- BaSb2O4 (C2/m): MS0 hole mass (harmonic mean over directions) 2.026 m_e
- AlGa4InP6 (Pmm2), B-on-Ga substitution (B_{Ga}) (site 2 of 4), substitution level 1/8: revTPSS (remark: doubtful: it includes the strain energy of another functional's geometry) substitution energy 1.2 eV